Simulation summary

PBEsol predicts that platinum hopping between interstitial positions in ZB InP (path: the lowest for long-range travel, charge 0) (remark: the same calculation in r2SCAN missed its lab check) has a ΔP$_{min}$, lowest principal value of the transition-state elastic dipole tensor less the orientational average of the ground-state one (P > 0 for expansion) of -3.5 eV, an intermediate principal value of the saddle-point elastic dipole tensor relative to the orientation-averaged ground state (positive = expansive) of -3.5 eV and a maximum eigenvalue of the elastic dipole difference P$_{saddle}$ − ⟨P$_{gs}$⟩, with ⟨ ⟩ the average over orientations (positive = expansive) of 4.0 eV.
PBEsol predicts that Mn migration by the interstitial mechanism in α-Al2O3 (R-3c) (path: the lowest for long-range travel within one plane, charge +1) (remark: a change of spin could lower the barrier; a rival form or path lies close; the supercell may bias an open shell's anisotropy; not checked against measurements) has a ΔP$_{min}$, lowest principal value of the transition-state elastic dipole tensor less the orientational average of the ground-state one (P > 0 for expansion) of 6.3 eV, an intermediate principal value of the saddle-point elastic dipole tensor relative to the orientation-averaged ground state (positive = expansive) of 14.8 eV and a maximum eigenvalue of the elastic dipole difference P$_{saddle}$ − ⟨P$_{gs}$⟩, with ⟨ ⟩ the average over orientations (positive = expansive) of 19.4 eV.
r2SCAN gives manganese hopping between interstitial positions in rhombohedral perovskite AlLaO$_3$ (path: the lowest for long-range travel along one line, charge 0) (remark: rough, as the host's stress is far from linear; a rival form or path lies close; the supercell may bias an open shell's anisotropy; not checked against measurements) a ΔP$_{min}$, lowest principal value of the transition-state elastic dipole tensor less the orientational average of the ground-state one (P > 0 for expansion) of -6.4 eV, an intermediate principal value of the saddle-point elastic dipole tensor relative to the orientation-averaged ground state (positive = expansive) of -1.0 eV and a maximum eigenvalue of the elastic dipole difference P$_{saddle}$ − ⟨P$_{gs}$⟩, with ⟨ ⟩ the average over orientations (positive = expansive) of 24.1 eV.
PBEsol gives Pt migration by the interstitial mechanism in MgO (Fm-3m) (path: the lowest for long-range travel, charge +2) (remark: not checked against measurements) a ΔP$_{min}$, lowest principal value of the transition-state elastic dipole tensor less the orientational average of the ground-state one (P > 0 for expansion) of -10.5 eV, an intermediate principal value of the saddle-point elastic dipole tensor relative to the orientation-averaged ground state (positive = expansive) of 2.2 eV and a maximum eigenvalue of the elastic dipole difference P$_{saddle}$ − ⟨P$_{gs}$⟩, with ⟨ ⟩ the average over orientations (positive = expansive) of 5.4 eV.